Calculations on the band of the symmetric B-H stretch of BH2 bonded to Si (one mode per cell) at the reacting site after the step BH3(g) → BH2* + H* (at the two atoms of one dimer (bare Si and bare Si)) on clean Si(001)-2×1 (2.4 nm² cell) with r2SCAN+rVV10 (remark: not checked against measurements; this method's intensities are noisy on Si and Ge, and weak ones by twofold or more; the product may have lower forms) yield an infrared intensity (per cell, field normal to the surface) of 29 km/mol.